First-principles data

Calculations on Mg on Ga's site with added H near the interface of Al2O3 on Al0.25Ga0.75N(0001) (3.5 Å into the Al0.25Ga0.75N from interface 1, the Ga face, (0001), of Al0.25Ga0.75N against Al2O3) with DFT-r2SCAN (remark: one site in one model; its depth differs with its charge; not checked against measurements) yield an E$_B$ for H relative to H_i 5.0 Å into Al$_{0.25}$Ga$_{0.75}$N (E$_F$ at Al$_{0.25}$Ga$_{0.75}$N VBM, E$_B$ > 0 bound) of 1.25 eV, a dissociation energy to interstitial H 5.0 Å inside the Al$_{0.25}$Ga$_{0.75}$N, Fermi level at the middle of the Al$_{0.25}$Ga$_{0.75}$N band gap of 1.37 eV and a H trapping energy relative to the H interstitial 5.0 Å into Al$_{0.25}$Ga$_{0.75}$N (positive = bound), E$_F$ = E$_C$ of Al$_{0.25}$Ga$_{0.75}$N of 0.18 eV.